Simulation summary

Formula, Space group, System, Theory, Remark, Result
4-layer stack of InSe in AbbA BccB CbbC AccA stacking, -, "stacking order: bottom → top, anions: uppercase", rev-vdW-DF2 with spin-orbit coupling, not checked against measurements, average electrostatic potential at the atoms of layer 2 relative to those of layer 1 (layers numbered from the bottom) 8.2 mV; average electrostatic potential at the atoms of layer 3 relative to those of layer 2 (layers numbered from the bottom) 0.0 mV; average electrostatic potential at the atoms of layer 4 relative to those of layer 3 (layers numbered from the bottom) -8.2 mV
the reaction Ti(CH3CH(CH3)O)3(NH3)* → Ti(CH3CH(CH3)O)3(NH2)* + H* on N/Ti-terminated TiN(100), -, -, harmonic transition-state theory on optB88-vdW//rev-vdW-DF2, the same calculation in rev-vdW-DF2 missed its lab check on barriers, "log10 of the forward rate constant in s⁻¹ at 200 °C 6.5; log10 of the forward rate constant in s⁻¹ at 300 °C 7.5; log10 of the forward rate constant in s⁻¹ at 400 °C 8.2; log10 of the reverse rate coefficient in s⁻¹ per surface site at 300 °C, for unit coverages of the reacting species -0.2"
Mo (molybdenum), "Im-3m, no. 229", "Zr solute–vacancy exchange jump into a neighboring Mo site, migration path of 2.73 Å, initial-to-final site vector (0.5, 0.5, 0.5) in crystal coordinates", PBEsol + a wind-force scattering model, the same calculation in r2SCAN missed its lab check; its sign is often wrong in transition metals, electron-wind coefficient K = Z*_wind ρ for current along the jump (negative for a push along the electron flow) 75 uOhm cm
clean Si(001)-2×1, -, "band of the antisymmetric deformation of CH3 bonded to Si (2 modes per cell) at the reacting site after the step SiH3CH3(g) → SiH2CH3* + H* (at neighbouring atoms of two dimers in one row (bare Ge and bare Ge)), 2.4 nm² cell", r2SCAN+rVV10, "not checked against measurements; this method's intensities are noisy on Si and Ge, and weak ones by twofold or more; the product may have lower forms", infrared band strength per cell for out-of-plane polarisation 0.0 km/mol
"hydroxylated (001) surface of monoclinic HfO2, bearing 7.6 bridging OH groups per square nanometre", -, "reaction O-H* + (O)2Hf(NEtMe)2* → (O)3Hf(NEtMe)* + HNEtMe (later ligand exchange; following O-H* + Hf(NEtMe)4 → O-Hf(NEtMe)3* + HNEtMe and then O-H* + O-Hf(NEtMe)3* → (O)2Hf(NEtMe)2* + HNEtMe; the grafted Hf is bonded to three O of the surface), periodic surface cell, 1.06 nm²", r2SCAN+rVV10, not checked against measurements, "E_rxn to the isolated products, best site sampled 0.81 eV"
clean Cu(111) versus β-Si3N4(0001) with surface densities of 6.0 nm⁻² OH and 6.0 nm⁻² NH, -, "initial uptake of HfCl4 after the inhibitor bis(dimethylamino)dimethylsilane (100 Pa; a full layer wherever it stays), precursor gas at 10 Pa", transition-state theory on rev-vdW-DF2//r2SCAN+rVV10 (no better than guessing on published processes), "this method missed its lab check on sticking probabilities; first steps on ideal surfaces, not a film's selectivity; the limits are for a further step that takes 1 s or no time; the slab has a lower form; this approach missed its lab check on selectivity; uptake on hydroxylated Si3N4 may be too low", "lower bound on log₁₀(r_Cu(111)/r_Si3N4) for hydroxylated Si3N4 at 150 °C -8.8; lower bound on log₁₀(r_Cu(111)/r_Si3N4) for hydroxylated Si3N4 at 250 °C -1.8; lower bound on log₁₀(r_Cu(111)/r_Si3N4) for hydroxylated Si3N4 at 350 °C -3.3; upper-bound log₁₀ uptake-rate ratio, Cu(111)/hydroxylated Si3N4, at 150 °C 9.2; upper-bound log₁₀ uptake-rate ratio, Cu(111)/hydroxylated Si3N4, at 250 °C 8.4; upper-bound log₁₀ uptake-rate ratio, Cu(111)/hydroxylated Si3N4, at 350 °C 7.7"
gaseous MgCp, -, name: (cyclopentadienyl)magnesium, ωB97X-D3(BJ), -, Mg–C distance (center to ligand) 2.345 Å
clean (0001) facet of Ru, -, "tetrakis(dimethylamido)titanium adsorbed on a full inhibitor layer of acetic acid (bound by AcOH → C2H3O2* + ½ H2; 7.6 per nm²), in-plane cell area 1.57 nm², pressure of the gas 10 Pa", transition-state theory on optB88-vdW//r2SCAN+rVV10, not checked against measurements; with estimated vibrations, "log₁₀ of the equilibrium fractional surface coverage of the undissociated molecule at 250 °C, reactions excluded -8.5"
"dissociative (e,2e) reaction of gas-phase MoBr(CO)2 leading to neutral Mo(CO)2 and the Br⁺ ion", -, -, CCSD(T)//ωB97X-D3(BJ), not checked against measurements; a ground state's spin is unsure, thermodynamic threshold (T = 0 K) 15.40 eV
"magnesium-doped Hf0.5Zr0.5O2, monoclinic P21/c polymorph, 3.12% cation-site substitution, 1.56% of O sites vacant as compensation", -, "Zr16Hf15MgO63 SQS supercell, one configuration, matched to the polar phase's (001) plane at +1% biaxial strain, own lowest-energy orientation", r2SCAN+rVV10, -, "monoclinic cell angle 99.1 °; crystal volume per cation-sublattice site 34.77 Å3; in-plane film stress, averaged over the two in-plane directions (tensile > 0) 3.1 GPa"
the aqueous oxidation of the Si-Si bond of Si(OH)-Si across the dimer of a nine-atom cage cut from Si(100) and capped with H (a cluster model of silicon) by HO2⁻, -, "3 further explicit waters, etchant at 1 mol/L, multistep oxidation", r2SCAN-D4/SMD//B3LYP-D4, this method missed its lab check, Gibbs free energy of activation ΔG‡ at 25 °C for the greatest climb from the reactants or any previously reached minimum 37.9 kJ/mol; base-10 logarithm of the per-bond Eyring rate in s⁻¹ at 25 °C and an etchant concentration of 1 mol L⁻¹ 6.1
near-interfacial (V_O + 2 H) defect in the a-Al2O3/bixbyite In2O3(001) heterostructure, -, at a depth of 0.0 Å from interface 1 in bixbyite In2O3, r²SCAN, one site in one model; not checked against measurements, "passivation reaction energy with respect to H2 molecules, with the Fermi level at midgap of bixbyite In2O3 (negative = exothermic) -1.40 eV"
Ru vacancy on the Al/Ru-terminated (110) surface of Os2Al3-type Ru2Al3, -, unreconstructed, r²SCAN, not checked against measurements; uses lower magnetic states in which it wasn't relaxed; this ideal face wouldn't be stable in equilibrium, "Vineyard frequency prefactor, hop along [-110] 14 THz; TS imaginary frequency, magnitude, [-110] direction 2.4 THz"
amorphous Al2O3 with 7.2 OH per nm², -, "butylsilane adsorbed, 1.11 nm² cell", r2SCAN+rVV10, includes a surface proton's move; one patch of a glass that a learned potential made; the slab has a lower form, "difference in cell dipole moment, after minus before adsorption (positive if its positive end points outward) 0.07 e Å; ZPE correction to E_ads 0.05 eV; harmonic-limit adsorption entropy at 250 °C, 1 bar -181 J/(mol K)"
adsorbate-free Si(001)-(2×1) strained biaxially by +3.0% in the surface plane, -, "reaction 2 As (top layer) → As2(g) + a dimer vacancy (desorption of a group V dimer) at the two atoms of one dimer (bare As and bare As), periodic surface cell, 2.51 nm²", rev-vdW-DF2//r2SCAN+rVV10, not checked against measurements; no saddle was found, "forward barrier from the beginning of the reaction path 4.70 eV; maximum uphill energy along the full pathway through desorption, from any state to any later one 4.86 eV"
SiH2I adsorbed on Ni/Si-terminated NiSi(111) precovered with 1.9 (Cp) per nm², -, 1.54 nm² cell, rev-vdW-DF2, -, minimum Si-Si bond length between adsorbate and surface 2.35 Å; Si–H bond length in the adsorbate 1.50 Å; Si–I bond length in the adsorbate 2.51 Å
POF3 on the (111) surface of rhodium, -, -, rev-vdW-DF2, "some starts fell apart, so it may be short-lived", change in zero-point energy upon adsorption -0.02 eV; adsorbate net charge from Bader charge analysis -0.61 e; change in work function due to adsorption of one adsorbate per 1.01 nm² 0.63 eV; highest harmonic wavenumber of the adsorbate 838 cm⁻¹
bcc Mo(110) / D022 Al3Ti(112) junction, -, "layers bottom-up, 12:3 surface cells, max. strain 0.8%, close-packed directions parallel", r2SCAN + Landauer transport, this method missed its lab check on sharp joins of pure metals; an idealized interface; it has moments that may be an artifact, resistance–area product (RA) 1.73 fΩ m²; mean electron reflection probability for incidence from the lower Mo 72.7 %; average reflection probability of electrons arriving from the overlying Al3Ti 38.1 %; G/A (Landauer) 0.3200 ×10¹⁵ S/m²
clean (110) facet of W, -, "bis(ethylbenzene)molybdenum adsorbed on a full inhibitor layer of 3-hexyne (bound by hexyne → C6H9* + ½ H2; 3.4 per nm²), simulation cell cross-section 1.48 nm²", transition-state theory on rev-vdW-DF2//r2SCAN+rVV10, not checked against measurements; a structure isn't fully relaxed; with estimated vibrations, molecular desorption activation energy from the local Arrhenius slope at 250 °C 0.64 eV; base-10 logarithm of the rate constant for desorption of the intact molecule in s⁻¹ at 150 °C 10.8; base-10 logarithm of the rate constant for desorption of the intact molecule in s⁻¹ at 250 °C 12.3
gaseous WF2, -, name: tungsten difluoride, ωB97M-V without VV10//ωB97X-D3(BJ), not checked against measurements; a ground state's spin is unsure, rotationally averaged electronic polarisability in the static limit 7.38 Å3
the gas-phase reaction TeH(tBu) → Te + isobutane, -, -, ωB97M-V//PBE0-D3(BJ), not checked against measurements; spin-orbit coupling is treated only roughly, enthalpy change of the reaction at 298 K 66.5 kJ/mol; Gibbs free energy of reaction at 298 K and 1 bar 32 kJ/mol; Gibbs free energy of reaction at 500 K and 1 bar 9 kJ/mol; Gibbs free energy of reaction at 700 K and 1 bar -12 kJ/mol
β-ZrF4(100) with one added ZrF4 unit, -, "reaction Zr* + 4 F* + H(Me2amd)(g) → ZrF3(Me2amd)(g) + HF(g) (Me2amd = N,N'-dimethylacetamidinate) at the added Zr atom (originally bonded to 6 F), 1.54 nm^2 surface supercell", ωB97M-V//r2SCAN+rVV10, r2SCAN+rVV10 missed its lab check on which materials etch, overall energy of reaction per atom etched 2.31 eV
[MoO2(OH)2(H2O)](aq) + C2H5NO2(aq) = [MoO2(C2H4NO2)(OH)(H2O)](aq) + H2O, -, "ligand, in any protonation state: acetohydroxamate", ωB97M-V/SMD//B3LYP-D4 with 12 explicit outer waters plus a DLPNO-CCSD(T) correction found without them, "not checked against measurements, and ωB97M-V/SMD's mean absolute error on binding constants is 1.8 log units", logarithmic equilibrium constant log K at 25 °C 10.7
gaseous SbOBr3, -, name: tribromooxoantimony, binary-encounter-Bethe (BEB) theory on Hartree-Fock orbitals with an ωB97M-V threshold, not checked against measurements, maximum total electron-impact ionization cross section 16.3 Å²; electron energy E_max at peak ionization cross section 68 eV
"dissociative electron ionisation of an isolated ZnBrI molecule into ZnI⁺, atomic bromine and 2 outgoing electrons", -, -, B2GP-PLYP-D3(BJ)//ωB97X-D3(BJ), not checked against measurements, thermodynamic threshold (T = 0 K) 12.01 eV
unpassivated clean AlAs(110) surface, -, "reaction Si (adatom) + Al (top layer) → Si (top layer) + Al (adatom) (incorporation of an adatom), periodic surface cell, 1.36 nm²", RPBE//r2SCAN+rVV10, not checked against measurements, energy change on incorporation (negative if favorable) -0.12 eV
gas-phase ion-pair formation e⁻ + TiMeF2 → TiMeF⁺ + F⁻ + e⁻, -, -, PBE0-D3(BJ)//ωB97X-D3(BJ), not checked against measurements, thermodynamic threshold (T = 0 K) 10.30 eV
anatase (titanium dioxide), -, "Fe at the Ti position, charge 0, spin 2, about D2d symmetry, nucleus: Fe with 6 O at 1.83 to 1.98 Å, part of the defect and with the most spin", DD-PBE0 on HSE06 geometries, "transition-metal guests' couplings missed their lab check; the orbital term is left out, and may be large", isotropic ⁵⁷Fe hyperfine coupling constant A_iso -18.6 MHz; iron-57 axial hyperfine constant (A∥ − A_iso)/2 -4.01 MHz
non-crystalline In–Ga–Zn oxide with [In]:[Ga]:[Zn] = 2:2:1, -, "O atom (bonded to 3 In and 1 Ga; 3.75 Å from the defect) at interstitial H (charge +1; as a hydroxyl; nearest metals Ga at 2.4 Å, Zn at 2.6 Å, In at 2.7 Å, Ga at 2.8 Å and In at 2.9 Å)", HSE06 on r2SCAN geometries, such values missed their lab check; a learned potential made the glass, NQCC C_Q for ¹⁷O -2.10 MHz
fragmentation of surface-bound SiH2OCH(CH2N(CH3)2)(CH3) into SiH2 and 1-dimethylamino-2-propanolate (dmap) adsorbates on δ-Ni2Si(100) with nickel termination (lattice constants b < a < c), -, dmap: 1-dimethylamino-2-propoxide, rev-vdW-DF2, not checked against measurements, ΔrE for separately adsorbed species 0.43 eV
non-crystalline In–Ga–Zn oxide with [In]:[Ga]:[Zn] = 1:2:1, -, "O atom (bonded to 2 In and 1 Zn; 3.61 Å from the defect) at interstitial H (charge -1; as H on metal; nearest metals In at 1.8 Å, Ga at 2.2 Å, Ga at 2.7 Å, Zn at 3.1 Å and In at 3.1 Å)", LAK on r2SCAN geometries, such values missed their lab check; a learned potential made the glass; usually not the lowest form at this charge, NQCC C_Q for ¹⁷O 5.22 MHz
Si-terminated NbSi2(10-12) slab with Sn substituted at one Si site 1.9 Å below the surface, -, -, r2SCAN+rVV10 on rescaled rev-vdW-DF2 geometries, the same calculation in rev-vdW-DF2 missed its lab check on pure metals, substitutional energy of Sn at the Si site (reference states: crystalline α-Sn and Si) 1.62 eV; segregation energy relative to the equivalent site 4.1 Å below the surface (negative if this site is favored) 0.12 eV